Computed values

| formula | space group | system | theory | remark | result |
|---|---|---|---|---|---|
| a-Al₂O₃ slab with 7.2 surface OH per nm² | - | reaction [C2H3O2]* + MoCl5 → Cl* + [C2H3O2]MoCl4* at a full inhibitor layer of acetic acid (bound by AcOH + OH* → C2H3O2* + H2O; 5.4 per nm²), A = 1.11 nm² per cell | HSE06-D3(BJ)//r2SCAN+rVV10 | not checked against measurements; one patch of a glass that a learned potential made; other bonds change too; the reference layer relaxed to a lower form; the slab has a lower form | reaction energy to the adsorbed products, relative to the separated reactants -0.15 eV |
| tetragonal BaO₃Ti | #99 | sulfur substituting for oxygen, lattice site of multiplicity 1 and Wyckoff letter b, bonded to 2 Ti, bond lengths averaging 2.05 Å | HSE06 | the perfect host is probably unstable at 0 K; the host's gap is unsure | (2+/0) defect level above the top of the valence band 1.35 eV; (2+/0) defect level below the bottom of the conduction band 2.02 eV |
| a 4-atom Ni cluster on bare MgO(100) | - | lowest form found, unreacted with the surface | rev-vdW-DF2 | the same calculation in r2SCAN+rVV10 missed its lab check | energy gain per atom on clustering of isolated adatoms (positive if clustering is favorable) 1.05 eV; energy required to detach a single atom from the cluster onto the bare surface as an isolated adatom 1.39 eV; energy per metal atom referenced to the bulk phase of the metal 2.02 eV; fragmentation energy into adsorbed clusters of 2 and 2 atoms 1.92 eV |
| wet-etch step in which H₃PO₄ in water breaks the Ga-P bond of the GaP cluster model Ga(OH)₂(H₂O)-PH₂ | - | 3 extra explicit H2O, [etchant] = 1 M, incoming ligand coordinates to the metal first | LC-ωPBE-D3(BJ)/SMD//B3LYP-D4 | this method missed its lab check; the metal has fewer neighbors than in many solids, so may react far more easily than its film; the metal may hold too few waters; ωB97M-V's barriers on metals are below measured ones | overall free-energy barrier ΔG‡ (25 °C, largest climb from the reactants or any earlier minimum) 58.1 kJ/mol; log10(k_Eyring/s⁻¹) per bond at 25 °C with 1 mol/L etchant 2.6 |
| a-SiO₂ slab with 4.1 surface OH per nm² | - | reaction O-[C3H9Si]* + ZnEt2 → O-ZnEt* + [C3H9Si]Et (ZnEt2 = diethylzinc) at a full inhibitor layer of (dimethylamino)trimethylsilane (bound by SiMe3(NMe2) + H* → SiC3H9* + C2H7N; 2.8 per nm²), less one molecule per cell,, lateral cell area 1.45 nm², under 10 Pa of gas | transition-state theory on r2SCAN+rVV10 | not checked against measurements; one patch of a glass that a learned potential made; the slab has a lower form; with estimated vibrations | log10 of the prefactor of the reaction from the adsorbed state in s⁻¹ at 250 °C 12.2; log10 of the first-order rate constant for reaction of the adsorbed species, in s⁻¹, at 250 °C -8.6 |
| 4H-CSi | - | niobium substituting for carbon, 4H phase, Nb displaced from the quasi-cubic C site on relaxation, +1 charge state, without phonon-electron scattering, isotropic average | r2SCAN + T-matrix and Boltzmann transport | this method missed its lab check on dopants that give free carriers; the defect's scattering is probably a little low | defect concentration giving ΔκL/κL,0 = −10% at 300 K 1.5e+18 per cm³; defect concentration giving ΔκL/κL,0 = −50% at 300 K 2.6e+19 per cm³ |
| reactant-complex minimum on the gas-phase potential energy surface for HF + cyclo[OSiH₂OSiH₂] → HOSiH₂OSiH₂F | - | singlet; second reactant: a molecular model of a siloxane ring of two Si; surface modeled: silica | PBE0-D3(BJ)//ωB97X-D3(BJ) | not checked against measurements | relative enthalpy at 298 K (vs. separated reactants) -31.9 kJ/mol |
| amorphous In-Ga-Zn oxide (In:Ga:Zn = 10:1:1) | - | In atom (bonded to 4 O; to 5 O without the defect; 2.67 Å from the defect) at an O vacancy holding one H (charge +1; as H on metal; the missing O was bonded to 2 In and 1 Ga; nearest metals Ga at 2.0 Å, In at 2.4 Å, In at 2.7 Å, In at 3.1 Å and In at 3.3 Å) | r2SCAN | not checked against measurements; a learned potential made the glass; without the cell's charged background, about 0.2 eV higher per unit of positive charge; with the core hole its sign may differ | initial-state In 1s binding energy relative to the average for indium in the defect-free film 0.49 eV; initial-state contribution to the In 1s binding energy shift, referenced to the same atom with no defect present 0.38 eV |
| bare W(110) surface versus an amorphous Si₃N₄ surface with 4.3 NH₂ per nm² and 4.3 NH per nm² | - | initial uptake of dicarbonyl(methylcyclopentadienyl)(nitrosyl)molybdenum after the inhibitor aniline (100 Pa; a layer with a one-molecule gap in each cell wherever it stays), precursor partial pressure 10 Pa | transition-state theory on r2SCAN+rVV10 (no better than guessing on published processes) | this method missed its lab check on sticking probabilities; first steps on ideal surfaces, not a film's selectivity; one patch of a glass that a learned potential made; the slab has a lower form; this approach missed its lab check on selectivity; uptake on W(110) may be too high | log10 of the ratio of the uptake rate on W(110) to that on Si₃N₄ at 150 °C 11.4; log10 of the ratio of the uptake rate on W(110) to that on Si₃N₄ at 250 °C 10.3; log10 of the ratio of the uptake rate on W(110) to that on Si₃N₄ at 350 °C 9.5 |
| H₂(ads) → 2 H(ads) on mixed-terminated (Al/Rh) RhAl(110) | - | - | RPBE//rev-vdW-DF2 | not checked against measurements | reaction energy with each species adsorbed separately -0.43 eV |
| bare Mo(110) slab | - | N atom (in C8H24N4Ta; bonded to 2 C and Ta) of the adsorbed product of the step Ta(NMe2)5 → Ta(NMe2)4* + NMe2*, θ = 0.89 nm⁻² | r2SCAN ΔSCF on r2SCAN+rVV10 geometries | not checked against measurements; the product may have lower forms; the hole is probably overscreened in this small cell; a charge-transfer final state, so the main line may lie higher | N 1s binding energy plus the adsorbate-free surface's work function, minus the mean 1s binding energy of the inequivalent N atoms bonded to 2 C and Ta in gas-phase Ta(NMe2)5 0.40 eV; final-state (screening) part of the N 1s shift (relative to N bonded to 2 C and Ta in gaseous Ta(NMe2)5, the mean over its unlike such atoms, after adding the adsorbate-free surface's work function) -1.66 eV |
| P at the Σ7 (213̄0)[0001] symmetric tilt grain boundary in hcp Ru | - | solute concentration per unit boundary area: 1.64 nm⁻² | RPBE | the same calculation in r2SCAN missed its lab check | minimum segregation energy over all sites, relative to the most stable bulk Ru site (negative if bound) -2.04 eV |
| AlN(0001) with 0.75 ML NH₂ + 0.25 ML NH₃ on the surface Al atoms | - | reaction Ru(chd)(CO)3 → Ru(chd)(CO)2* + CO (Ru(chd)(CO)3 = tricarbonyl(1,3-cyclohexadiene)ruthenium), A = 1.00 nm² per cell | HSE06-D3(BJ)//r2SCAN+rVV10 | not checked against measurements; the polar slab has an unscreened field | reaction energy to the adsorbed products, relative to the separated reactants 1.30 eV; ΔEr for non-interacting reactants going to non-interacting products 1.50 eV; energy of desorption of the volatile product 0.20 eV |
| rutile O₂Sn | #136 | migration of the chlorine interstitial, path: the lowest for long-range travel along one line, charge +1 | PBEsol | a rival form or path lies close; not checked against measurements | volume of migration, defined as +∂Em/∂p -0.3 Å³; rate of change of the diffusion barrier with equibiaxial tensile strain in the (001) plane -99 meV/%; minimum strain derivative of the migration barrier over orientations, uniaxial stress along [100] (tensile strain positive) -49 meV/%; maximum strain derivative of the migration barrier over orientations, uniaxial stress along [100] (tensile strain positive) 10 meV/% |
| F–Si(100)(2×1) with one Si–F bond per dimer atom | - | O atom (in OH; bonded to H, and to Si of the surface; accepting an H bond from O) of reacted H2O2 (split into 2 × OH (on Si)), θ = 0.85 nm⁻² | HSE06 ΔSCF on r2SCAN+rVV10 geometries | not checked against measurements; other products may be lower | O 1s binding energy shift relative to the O atom bonded to H and O in gas-phase H₂O₂ -1.62 eV |
| HfRhSn | #189 | structure optimized with r2SCAN | r2SCAN+SOC + Boltzmann transport with a constant mean free path | not checked against measurements | relative resistivity change in a transverse magnetic field (orbital effect, averaged over three axes, B times mean free path of 100 T nm) 1.4 %; relative resistivity change in a transverse magnetic field (orbital effect, averaged over three axes, B times mean free path of 1000 T nm) 65 %; orbital Δρ/ρ (B ∥ I, three-axis average, Bℓ = 100 T nm) 0.90 %; orbital Δρ/ρ (B ∥ I, three-axis average, Bℓ = 1000 T nm) 36 % |